Within GGA-PBEsol, Cu(100) with 25% of its top-layer atoms replaced by Sb (remark: the added element's arrangement is assumed) is found to have an electron work function of 4.47 eV.
A C atom (bonded to 3 H and C; one of 3 alike) of intact adsorbed tBuCOOH on Ru(0001) with a quarter monolayer of atomic oxygen adsorbed at hcp hollows in a (2×2) arrangement (θ = 0.99 nm⁻²) was studied in PBEsol ΔSCF on r2SCAN+rVV10 geometries (remark: its lab check passed, but had no case like this; the hole is probably overscreened in this small cell; a charge-transfer final state, so the main line may lie higher), where its C 1s core-level binding energy (CLBE, Fermi-level reference, aligned to one measured peak) equals 285.38 eV.
Al on Hf's site in HfZrO4 (space group Cmmm) (in the growth that favours it most, with chemical potentials relative to the elements of -6.62 eV for Al and -9.21 eV for Hf) was studied in r2SCAN with HSE06 band edges (remark: the host itself is unstable; the chemical potentials are unsure; not checked against measurements), where its E_form at the VBM (q = +2) equals 1.54 eV, its E_form at the VBM (q = -1) equals 3.23 eV and its formation energy for E_F in the middle of the band gap equals 0.58 eV.
The reaction O-H* + Mo(NMe2)4 → O-Mo(NMe2)3* + HNMe2 (Mo(NMe2)4 = tetrakis(dimethylamido)molybdenum) at a full inhibitor layer of (dimethylamino)trimethylsilane (bound by SiMe3(NMe2) + H* → SiC3H9* + C2H7N; 2.7 per nm²), less one molecule per cell, on a-Al2O3 (7.2 OH/nm²) (lateral cell area 1.11 nm², under 10 Pa of gas) was studied in transition-state theory on HSE06-D3(BJ)//r2SCAN+rVV10 (remark: not checked against measurements; its electronic state is in doubt; one patch of a glass that a learned potential made; the slab has a lower form; with estimated vibrations), where its log10 of the net rate per site in s⁻¹ at 150 °C, ignoring competing reactions equals -6.8, its log10 of the net rate per site in s⁻¹ at 250 °C, ignoring competing reactions equals -6.4 and its log10 of the net rate per site in s⁻¹ at 350 °C, ignoring competing reactions equals -6.1.
Within r²SCAN, a Zn atom (bonded to 4 O; 3.51 Å from the defect) at interstitial H (charge -1; as H on metal; nearest metals Zn at 1.8 Å, In at 1.9 Å, Zn at 2.5 Å, In at 3.4 Å and Zn at 3.5 Å) in amorphous InGaZnO4 quenched at 3 K/ps (remark: such values missed their lab check; a learned potential made the glass; usually not the lowest form at this charge; includes a lasting rearrangement of the glass) is found to have a ⁶⁷Zn quadrupolar coupling constant C_Q of -11.9 MHz and an EFG asymmetry parameter η of 0.46.
an isolated neutral C–Ti atom pair (b = 0 trajectory on the lowest electronic state found, as a function of relative translational energy) was studied in scalar-relativistic PBE0 (remark: not checked against measurements), where its distance of closest approach r_0 at E = 1000 eV equals 0.3261 angstrom and its distance of closest approach r_0 at E = 3000 eV equals 0.1984 angstrom.
H substituting for O in alpha-SnO (Δμ_i = 0 for all elements, relative to the elemental phases) was studied in rev-vdW-DF2 with HSE06 band edges (remark: an unsure finite-size correction; not checked against measurements), where its formation energy for E_F in the middle of the band gap equals 3.79 eV and its preferred defect charge q with the electron chemical potential at mid-gap equals 1 e.
an O vacancy in amorphous In-Zn oxide (In:Zn = 5:1) (174-atom sample no. 2) was studied in DD-PBE0 + transition-state theory with r2SCAN prefactors (remark: a learned potential made the glass; not checked against measurements), where its activation energy of the defect's diffusivity at charge +2, 100 to 400 °C equals 0.92 eV and its common logarithm of the pre-exponential diffusion constant D₀ in cm² s⁻¹, charge state +2, 100 to 400 °C equals -2.9.